Na₂AgCl₃(100) slab (space group Immm), 7.9 Å film
functional: DFT-HSE06
E_vac − E_CBM: 2.80 eV

Sr₂Ag₂SeTeF₂ (space group P4mm), substitutional K on the Sr site (K_Sr) (site 1 of 2), 1 in 8
functional: DFT-r2SCAN
lattice parameter a: 4.258 angstrom
unit-cell edge length c: 9.593 angstrom
mean distance between the dopant and its 4 nearest neighbours: 2.702 angstrom
relative change in volume per atom: 1.379 %